Simulation summary

[r²SCAN] Lu₃Cu₃Ga₈ (No. 71): ε_2^inter(3 eV) = 21, ε_2^inter(5 eV) = 7.9
[r²SCAN] Sc₂RuAl (No. 225): ε_2^inter(0.5 eV) = 24, ε_2^inter(0.75 eV) = 25, ε_2^inter(1 eV) = 25, ε_2^inter(1.25 eV) = 23, ε_2^inter(1.5 eV) = 14, ε_2^inter(2 eV) = 15
[r²SCAN] Ca₂PdSi (No. 38): ε_2^inter(3 eV) = 9.2, ε_2^inter(5 eV) = 5.2
[r²SCAN] Ca₄PtGe₃ (No. 25): ε_2^inter(0.5 eV) = 16, ε_2^inter(0.75 eV) = 18, ε_2^inter(1 eV) = 16, ε_2^inter(1.25 eV) = 14, ε_2^inter(1.5 eV) = 11, ε_2^inter(2 eV) = 11
[r²SCAN] Au₂AgGa (No. 123): ε_2^inter(0.5 eV) = 57, ε_2^inter(0.75 eV) = 35, ε_2^inter(1 eV) = 25, ε_2^inter(1.25 eV) = 15, ε_2^inter(1.5 eV) = 12, ε_2^inter(2 eV) = 14
[r²SCAN] LaYRhZn (No. 216): ε_2^inter(0.5 eV) = 98, ε_2^inter(0.75 eV) = 52, ε_2^inter(1 eV) = 23, ε_2^inter(1.25 eV) = 15, ε_2^inter(1.5 eV) = 11, ε_2^inter(2 eV) = 8.5
[r²SCAN] Y₅RhAu₂ (No. 55): ε_2^inter(0.5 eV) = 78, ε_2^inter(0.75 eV) = 46, ε_2^inter(1 eV) = 32, ε_2^inter(1.25 eV) = 22, ε_2^inter(1.5 eV) = 21, ε_2^inter(2 eV) = 14
[r²SCAN] Lu₃CdN (No. 221): ε_2^inter(0.5 eV) = 24, ε_2^inter(0.75 eV) = 17, ε_2^inter(1 eV) = 14, ε_2^inter(1.25 eV) = 12, ε_2^inter(1.5 eV) = 13, ε_2^inter(2 eV) = 14